Calculated properties

compound; space group; functional; remark; result; measured
hexagonal AlN(10-10) on top of tetragonal SnO2(100), lattice match 2; -; r2SCAN+rVV10 with HSE06 band edges; -; "valence band offset of AlN with respect to SnO2 1.79 eV; conduction band offset of AlN with respect to SnO2 4.58 eV"; -
orthorhombic CaSO4(100)/hexagonal CdS(10-10), lattice match 2; -; r2SCAN+rVV10; -; "work of separation (WoS) 0.271 J/m²; minimum distance across the interface d_min 2.47 Å; interface dipole potential -0.301 eV"; -
orthorhombic Rh4ScSi2(102) surface; Pnma; r2SCAN; -; work function Φ 3.94 eV; -
cubic GaSb(110)/cubic GeTe(100), lattice match 2; -; r2SCAN+rVV10; -; "work of separation (WoS) 0.571 J/m²; minimum distance across the interface d_min 2.72 Å; interface dipole potential 0.220 eV"; -
InSe(0001) [P63/mmc] on top of tetragonal TlInSe2(100); -; r2SCAN+rVV10 with HSE06 band edges; -; "valence band offset of InSe with respect to TlInSe2 0.0240 eV; conduction band offset of InSe with respect to TlInSe2 0.197 eV"; -
C49 ZrSi2(010) on top of cubic SrO(100); -; r2SCAN+rVV10 with HSE06 band edges; this method failed a lab check: a barrier's change between two metals on one substrate; "n-type barrier height 0.630 eV; p-type barrier height 4.14 eV"; -
rock-salt InAs; Fm-3m; r2SCAN; -; ΔH_f -0.15 eV per atom; InAs (F-43m): formation enthalpy -58.6 kJ/mol (298 K)
rhombohedral Zr4YN2; R-3m; r2SCAN; -; ΔH_f -1.10 eV per atom; -